Simulation summary

the gas-phase ion-pair formation e⁻ + AsCl2(SMe) → AsCl(SMe)⁺ + Cl⁻ + e⁻ / B2GP-PLYP-D3(BJ)//ωB97X-D3(BJ) (remark: not checked against measurements) / thermochemical threshold energy at 0 K 7.18 eV
gas-phase dissociative ionization e⁻ + Hhfac → hfac⁺ (rearranged) + H + 2 e⁻, parent molecule: hexafluoroacetylacetone (enol), hfac: the neutral radical of the hexafluoroacetylacetonato ligand / PBE0-D3(BJ)//ωB97X-D3(BJ) / thermochemical threshold energy at 0 K 14.19 eV
gas-phase dissociative electron attachment e⁻ + Si(NEt2) → Si + NEt2⁻ / CCSD(T)//ωB97X-D3(BJ) (remark: not checked against measurements) / thermochemical threshold energy at 0 K 3.17 eV
the gas-phase dissociative electron attachment e⁻ + ZnEt(NEt2) → Zn(NEt2) + C2H5⁻ / r2SCAN-D4//ωB97X-D3(BJ) (remark: not checked against measurements) / thermochemical threshold energy at 0 K 3.22 eV
gas-phase dissociative ionization e⁻ + GeH3Et → GeH2Et + H⁺ + 2 e⁻ / ωB97M-V//ωB97X-D3(BJ) (remark: not checked against measurements) / thermochemical threshold energy at 0 K 17.02 eV
electron-attachment-induced dissociation of gaseous BiH into H⁻ and a neutral bismuth atom / PBE0-D3(BJ)//ωB97X-D3(BJ) (remark: not checked against measurements) / thermochemical threshold energy at 0 K 1.60 eV
RuF(CO)2⁺ formation from gas-phase RuF2(CO)2 (e⁻ + RuF2(CO)2 → RuF(CO)2⁺ + F + 2e⁻) / PBE0-D3(BJ)//ωB97X-D3(BJ) (remark: not checked against measurements; a ground state's spin is unsure) / thermochemical threshold energy at 0 K 12.41 eV
the gas-phase dissociative ionization e⁻ + GaHCl2 → GaHCl⁺ + Cl + 2 e⁻ / r2SCAN-D4//ωB97X-D3(BJ) (remark: not checked against measurements) / thermochemical threshold energy at 0 K 11.96 eV
the gas-phase dissociative ionization e⁻ + ZnH(SiMe3) → Zn(SiMe3) + H⁺ + 2 e⁻ / CCSD(T)//ωB97X-D3(BJ) (remark: not checked against measurements) / thermochemical threshold energy at 0 K 16.81 eV
gas-phase dissociative electron attachment e⁻ + SiEtCl3 → SiEtCl2⁻ + Cl / PBE0-D3(BJ)//ωB97X-D3(BJ) (remark: not checked against measurements) / thermochemical threshold energy at 0 K 2.64 eV
the gas-phase dissociative ionization e⁻ + MoO2Cl → MoOCl + O⁺ + 2 e⁻ / PBE0-D3(BJ)//ωB97X-D3(BJ) (remark: not checked against measurements) / thermochemical threshold energy at 0 K 19.85 eV
dissociative ionization of gas-phase MnBr(CO) by electron impact to give Mn(CO)⁺ + Br + 2e⁻ / CCSD(T)//ωB97X-D3(BJ) (remark: not checked against measurements; spin-contaminated) / thermochemical threshold energy at 0 K 10.18 eV
gas-phase dissociative ionization e⁻ + InCl3(OMe2) → InCl3 + Me2O⁺ + 2 e⁻ / r2SCAN-D4//ωB97X-D3(BJ) (remark: not checked against measurements) / thermochemical threshold energy at 0 K 10.49 eV
gas-phase dissociative electron attachment e⁻ + TeH(NHMe) → TeH⁻ + NHMe / ωB97M-V//ωB97X-D3(BJ) (remark: not checked against measurements) / thermochemical threshold energy at 0 K -0.13 eV
IrF<sub>3</sub> + H⁻ channel of DEA to gaseous IrHF<sub>3</sub> / CCSD(T)//ωB97X-D3(BJ) (remark: not checked against measurements) / thermochemical threshold energy at 0 K 1.77 eV
gas-phase dissociative electron attachment e⁻ + SiCpMe3 → SiCpMe2⁻ + CH3 / B2GP-PLYP-D3(BJ)//ωB97X-D3(BJ) (remark: not checked against measurements) / thermochemical threshold energy at 0 K 2.63 eV
gas-phase CO⁺ formation via e⁻ + Fe(CO)<sub>4</sub>(PH<sub>3</sub>) → Fe(CO)<sub>3</sub>(PH<sub>3</sub>) + CO⁺ + 2e⁻ / ωB97M-V//ωB97X-D3(BJ) (remark: not checked against measurements; the double hybrid and the other functionals disagree; a ground state's spin is unsure) / thermochemical threshold energy at 0 K 15.46 eV
gas-phase dissociative electron attachment e⁻ + BH2(iPr) → BH(iPr) + H⁻ / ωB97M-V//ωB97X-D3(BJ) (remark: not checked against measurements) / thermochemical threshold energy at 0 K 3.72 eV
gas-phase dissociative electron attachment e⁻ + InH2(NMe3) → InH(NMe3)⁻ (as loosely held pieces) + H / PBE0-D3(BJ)//ωB97X-D3(BJ) (remark: not checked against measurements) / thermochemical threshold energy at 0 K 1.63 eV
gas-phase dissociative ionization e⁻ + HfMe(OMe) → HfMe + OCH3⁺ (rearranged) + 2 e⁻ / CCSD(T)//ωB97X-D3(BJ) (remark: not checked against measurements) / thermochemical threshold energy at 0 K 12.43 eV
gas-phase dissociative electron attachment e⁻ + Co(CO)2(NO)(CNMe) → Co(CO)2(CNMe)⁻ + NO, CNMe: methyl isocyanide / PBE0-D3(BJ)//ωB97X-D3(BJ) (remark: not checked against measurements; the double hybrid and the other functionals disagree) / thermochemical threshold energy at 0 K 0.78 eV
the gas-phase dissociative electron attachment e⁻ + InH(OiPr) → InH⁻ + OiPr / ωB97M-V//ωB97X-D3(BJ) (remark: not checked against measurements) / thermochemical threshold energy at 0 K 1.61 eV
the gas-phase dissociative electron attachment e⁻ + AgCl(N2) → Ag(N2) + Cl⁻ / ωB97M-V//ωB97X-D3(BJ) (remark: not checked against measurements; a ligand is only loosely held, with no true bond) / thermochemical threshold energy at 0 K 0.19 eV
the gas-phase dissociative electron attachment e⁻ + Ni(CO)(CNMe) → Ni(CO) + CNMe⁻ (as loosely held pieces), CNMe: methyl isocyanide / CCSD(T)//ωB97X-D3(BJ) (remark: not checked against measurements; some of this molecule's thresholds have a large triples correction) / thermochemical threshold energy at 0 K 2.31 eV
gas-phase electron-impact dissociative ionization SnH<sub>2</sub>(OH<sub>2</sub>) + e⁻ → H⁺ + SnH(OH<sub>2</sub>) + 2e⁻ / ωB97M-V//ωB97X-D3(BJ) (remark: not checked against measurements) / thermochemical threshold energy at 0 K 16.20 eV
Mo(OH)⁻ formation through loss of neutral OH in DEA to gaseous Mo(OH)<sub>2</sub> / B2GP-PLYP-D3(BJ)//ωB97X-D3(BJ) (remark: not checked against measurements) / thermochemical threshold energy at 0 K 3.69 eV
gas-phase dissociative electron attachment e⁻ + SiCl3(dmae) → SiCl3 + dmae⁻, dmae: 2-dimethylaminoethoxo / PBE0-D3(BJ)//ωB97X-D3(BJ) (remark: not checked against measurements) / thermochemical threshold energy at 0 K 3.13 eV
the gas-phase dissociative ionization e⁻ + GeOF → GeF⁺ + O + 2 e⁻ / B2GP-PLYP-D3(BJ)//ωB97X-D3(BJ) (remark: not checked against measurements) / thermochemical threshold energy at 0 K 11.30 eV
the gas-phase dissociative electron attachment e⁻ + Zn(OH)(dmap) → Zn(dmap) + OH⁻, dmap: 1-dimethylamino-2-propoxo / ωB97M-V//ωB97X-D3(BJ) (remark: not checked against measurements) / thermochemical threshold energy at 0 K 2.63 eV
H atom elimination from SnH<sub>2</sub>Cl upon gas-phase electron capture to leave the SnHCl⁻ anion / ωB97M-V//ωB97X-D3(BJ) (remark: not checked against measurements) / thermochemical threshold energy at 0 K 0.19 eV
gas-phase dissociative electron attachment e⁻ + c-C6H12 → C6H11⁻ (SMILES [CH]1CCCCC1) + H, parent molecule: cyclohexane / ωB97M-V//ωB97X-D3(BJ) (remark: not checked against measurements) / thermochemical threshold energy at 0 K 4.21 eV
the gas-phase dissociative ionization e⁻ + AsH(tBu) → As(tBu) + H⁺ + 2 e⁻ / ωB97M-V//ωB97X-D3(BJ) (remark: not checked against measurements) / thermochemical threshold energy at 0 K 16.38 eV